Simulation summary

F6 Ni1 Re1 [Fm-3m] was studied in r2SCAN+U, where its largest atomic moment equals 1.78 μB, its magnetisation equals 0.47 T and its lead of parallel spins over the best other order equals 12 meV per magnetic atom. Ba4 Co2 Ga2 O11 [R-3m] was studied in r2SCAN+U, where its largest atomic moment equals 2.89 μB, its magnetisation equals 0.00 T and its lead of parallel spins over the best other order equals -41 meV per magnetic atom.